With rVV10, we obtain for ScInTe3 in Cc a computed widest gap in the density of states around EF of 0.292 eV and a computed electronic gap between occupied and empty levels of 0.292 eV.

Calculations on the MnPt2Zn8 (010) surface in Immm, #71 (10.5 Å film) with PBEsol+DMFT (remark: not the ground state) yield a largest lasting magnetic moment of any d shell in the paramagnetic regime of 3.448 Bohr magnetons and a largest equal-time local magnetic moment of any d shell of 3.574 Bohr magnetons.

Calculations on ZrMo2ReS8 in Pmm2, #25 with HSE06+D3(BJ) yield an average DOS within approximately ±0.4 eV of the Fermi level of 0.215 states/eV per atom.

Calculations on a 2D sheet of CuS2C2O6F6 in P-1, #2 (1 layer) with rVV10 yield an ionization energy of 6.87 eV.

Calculations on the MoSi2 (001) surface in Pnma, #62 (8.4 Å film) with r²SCAN yield an E_vac − EF of 3.73 eV. In the lab, MoSi2 (I4/mmm) shows a work function of 4.73 eV.

With LDA, we obtain for the Ge2Si (001) surface in P2/m, #10 (9.7 Å film, hydrogen-capped) a computed electronic band gap of 0.85 eV.

Calculations on a (10-10) thin film of Li3YAs2 (about 11 Å thick (on the ordered crystal's own axes), with In for the outermost Li) with HSEsol (remark: doubtful: this k-mesh is coarse for a metal) yield an E_vac − EF of 4.99 eV.

With optB88-vdW, we obtain for the Zr2NbCN2 (11-20) surface in P-3m1, #164 (9.6 Å film) an E_vac − EF of 3.35 eV.

Calculations on a neutral Pd monovacancy (V_Pd) (site 3 of 5) in ZrTi3Pd12 in P4/mmm, #123 (32-atom cell, from the pure elements) with PBEsol yield a formation enthalpy of 2.44 eV.

Calculations on the MnRh6Al5 (010) surface in Cmmm, #65 (12.6 Å film) with PBEsol yield a net spin moment of 0.36 μB/atom.

Calculations on Ti2NbZn in I4/mmm, #139 with PET-MAD-S 1.6 (machine-learned potential) yield a lowest q = 0 optical phonon frequency ν_opt (minus sign if imaginary) of 148.7 cm⁻¹.

Calculations on the Y3PSb2 (100) surface in I4/mmm, #139 (8.4 Å film) with r²SCAN yield an average DOS within approximately ±0.2 eV of the Fermi level of 0.196 states/eV per atom.

With HSE06, we obtain for a (010) thin film of Fe2CoPt3 (about 11 Å thick ({110} on the underlying tetragonal axes), with Mn for the outermost Fe) a computed electronic band gap of 0.00 eV.

With LDA, we obtain for I substituting for Se in Cd5Se2Te3 in Cm (1 in 6) (remark: doubtful: it includes the strain energy of another functional's geometry) a substitution energy of 0.61 eV.

Calculations on Y2Ir3CoGa4 in P-4m2 with WC yield an average DOS within approximately ±0.4 eV of the Fermi level of 0.525 states/eV per atom.

Calculations on Y4AgIn in P4/mmm with r²SCAN yield a formation energy from the elements of -0.31 eV/atom.